First-principles data

Crystal, Case, Theory, Remark, "log10 reaction rate (s⁻¹ per free site, from gas, 1 Torr, 25 °C)", "log10 reaction rate (s⁻¹ per free site, from gas, 1 Torr, 250 °C)", "log10 reaction rate (s⁻¹ per free site, from gas, 1 Torr, 600 °C)", log10(k/s⁻¹) for barrier crossing from the adsorbed state at 25 °C, log10(k/s⁻¹) for barrier crossing from the adsorbed state at 250 °C, log10(k/s⁻¹) for barrier crossing from the adsorbed state at 600 °C
amorphous SiO2 with 4.1 F per nm², "etch step (*O)2SiF2 + CH3F(g) → (*O)SiF3 + *OCH3 (CH3F breaking the Si-O back bond; once the site has reacted with 1 HF), at the Si that starts bonded to F at 1.56, F at 1.57, O at 1.60 and O at 1.60 Å, whose 1.60 Å bond breaks, 1.45 nm² cell", transition-state theory on HSE06-D3(BJ)//r2SCAN+rVV10 with a ωB97M-V cluster correction, "r2SCAN+rVV10 missed its lab check on barriers; one patch of a glass that a learned potential made; one site of one small amorphous model; the surface is metastable, as it has a lower form", -36.3, -20.0, -11.1, -30.0, -12.1, -2.5